AgHg2O2(NO3) in Pnma | r²SCAN+rVV10 | exfoliation energy per unit area: 38.6 meV Å⁻² | E_exf: 179 meV atom⁻¹ | ionization potential (IP) of the isolated layer: 5.60 eV
KBaYSi2O7 in P21/c, interstitial H | HSE06 | (1−/1+) charge transition level above the VBM: 4.06 eV | (1−/1+) charge transition level below the CBM: 2.43 eV
Cu₂CdSiTeSe₃ in Cm, Al dopant on a Si site | r²SCAN with HSE06 band edges | unpaired electron count at charge 0: 1 | unpaired electron count at charge -1: 0.00
ScTeSe in Cmcm, (021)-oriented surface, terminated by Se over Te | r²SCAN+rVV10 | vertical relaxation of surface selenium (negative towards the centre of the slab): -0.11 Å